DFT results

Calculations on trigonal KBa2Hf2SbO9 in P-3m1, No. 164 with r²SCAN yield a ρ_calc of 7.42 g/cm^3, a decomposition energy (negative if stable) of -20 meV per atom and an energy of cohesion of 6.10 eV/atom.

With r²SCAN, we obtain for monoclinic Sr3NiRu2O9 in C2/c, No. 15 a formation energy per atom of -2.09 eV/atom.